| Crystal | Space group | Functional | Result |
|---|---|---|---|
| Tl2SrTa2O7 | I4/mmm, #139 | r²SCAN+rVV10 | mass density 9.03 g/cm^3; E_coh per atom 6.31 eV atom⁻¹ |
| Na2FeIO6 | P-31c, #163 | r²SCAN | volume per atom 12.3 Å^3/atom |
| Ca6Ni23 | Fm-3m, #225 | r²SCAN | net magnetic moment μ 0.37 μ_B/atom |
| K2SiB6P | R-3m, #166 | HSE | theoretical minimum vertical gap between the valence and conduction bands 3.63 eV |
| RbWMo2S3 | Pm, #6 | r²SCAN+rVV10 | net magnetic moment μ 0.00 μ_B/atom |
| HgCdO2 | Cmcm | HSE | theoretical VBM–CBM gap 1.71 eV |
| CsMnO(TeO3) | C2/m, #12 | r²SCAN+U | formation energy from the elements -1.71 eV atom⁻¹ |
| EuNbO4 | I4_1/a, #88 | HSE | formation energy from the elements -3.00 eV atom⁻¹ |